According to WC, the (100) surface of Ga5PAs4 in I-4m2 (4.0 Å film) (remark: doubtful: it includes the strain energy of another functional's geometry) has a surface energy of 0.59 J/m².
At the DFT (r2SCAN) level, K substituting for Ba in BaAl4 in I4/mmm (11.1% K) shows a density of states within about 0.4 eV of the Fermi level of 0.241 states/eV per atom.